First-principles data

1. a single Co adatom on Ru(0001) under 3% of biaxial compression: transition-state theory on PBEsol with r²SCAN+rVV10's prefactor (remark: not checked against measurements) rate per path of hopping in the easiest direction (25 °C) 1e+08 s⁻¹, rate per path of hopping in the easiest direction (100 °C) 7.8e+08 s⁻¹, rate per path of hopping in the easiest direction (250 °C) 7.8e+09 s⁻¹, rate per path of hopping in the easiest direction (400 °C) 2.8e+10 s⁻¹
2. amidine formation on Ni(111) via Me-amd(ad) + CH$_{3}$CH$_{2}$OH(ad) → HMe-amd(ad) + CH$_{3}$CH$_{2}$O(ad), HMe-amd: N,N'-dimethylacetamidine, Me-amd: N,N'-dimethylacetamidinate: r²SCAN+rVV10//rev-vdW-DF2 (remark: not checked against measurements) reaction energy (each species adsorbed separately) -0.41 eV
3. DEA reaction of an isolated Bi(SiH$_{3}$) molecule yielding Bi⁻ and neutral SiH$_{3}$: ωB97M-V//ωB97X-D3(BJ) (remark: not checked against measurements) thermochemical threshold energy at 0 K 0.93 eV
4. low-density non-crystalline InGaZnO$_{4}$ (mass density 5.53 g/cm³), O atom (bonded to 2 In and 1 Zn; 2.66 Å from the defect) at interstitial H (charge -1; as H on metal; nearest metals Zn at 1.8 Å, In at 1.9 Å, Ga at 2.6 Å, Zn at 2.7 Å and Ga at 3.4 Å): r2SCAN meta-GGA (remark: not checked against measurements; a learned potential made the glass; usually not the lowest form at this charge; without the cell's charged background, about 0.2 eV higher per unit of positive charge; with the core hole its sign may differ) initial-state O 1s binding-energy shift (relative to its element's mean in the defect-free film) -0.51 eV, initial-state O 1s binding-energy shift (relative to the same atom without the defect) -0.35 eV